Simulation summary

Calculations on the Σ39 (752)[-111] symmetric tilt grain boundary in diamond-cubic Si with HSE06 (remark: from thin grains and few k-points, so it can be tenths of an eV off) yield a calculated band gap of 1.42 eV, a highest occupied level relative to the bulk valence band maximum of -0.05 eV and a lowest empty level relative to the bulk conduction band minimum of 0.23 eV.
With HSE06 on r²SCAN geometries, we obtain for an ordered alloy with silicon at a site fraction x = 1/8 on the nitrogen sublattice of aluminum nitride (P63mc, #186) (hexagonal wurtzite, P3m1-symmetric Al8N7Si cell with no net charge, shear deformation in the (10-10)[-12-10] system, otherwise stress-free) (remark: on a coarse k-mesh that may miss the band edges) a band gap (from the highest filled to the lowest empty level, so zero if the guest adds carriers, at r2SCAN's highest stress) of 0.00 eV.